Computed values

[PET-MAD-S 1.6 (machine-learned potential)] Hf3VC2As2 (P3m1), neutral H interstitial, 32-atom cell, from the pure elements: energy of formation = 0.70 eV
[r2SCAN meta-GGA] BeZnS2, (010)-oriented film, about 12 Å thick ({10-10} on the underlying hexagonal axes): VBM depth below vacuum = 6.22 eV
[GGA-PBEsol] monoclinic Ga4Al3N3P4 (Cm), C_{N} (next to 4 Al), 1 in 9 (remark: doubtful): total spin magnetic moment of the cell = 0.044 Bohr magnetons, largest single-site spin moment (m_max) = 0.030 Bohr magnetons
[r²SCAN+D3(BJ)] NbTi2Mo2S10 (Cm), neutral Ti vacancy (site 2 of 2), 30-atom cell, from the pure elements (remark: doubtful: the cell, or its vacuum, may be too small for this result): energy of formation = 6.04 eV